Computed values

* three-coordinated Si defect (2 × Si, 1 × O neighbors) near the interface of Si(001) with SiO2, 1.2 Å into the Si from interface 1, total charge 0, reaction: Si• + H2O → Si-OH + H: r2SCAN+rVV10 (remark: one path at one site in one model; the released atom ends up bonded, not free; an end point may not be fully relaxed; the path dips below its start; not checked against measurements) E_IS relative to neutral DB + H2O(g) -0.52 eV